Q: What does rev-vdW-DF2 give for SiF₂I₂ on Si/Ti-terminated Ti₅Si₃(0001) (remark: the program warned about an electronic state; an adsorbate has partly split)?
A: The minimum adsorbate–surface F–Ti distance is 2.19 angstrom, the shortest Si_ads–Si_surf distance is 2.67 angstrom, the minimum adsorbate–surface Si–Ti distance is 2.71 angstrom, the minimum adsorbate–surface I–Ti distance is 2.73 angstrom, the minimum adsorbate–surface I–Si distance is 3.12 angstrom and the longest F-Si bond length in the adsorbate is 1.74 angstrom.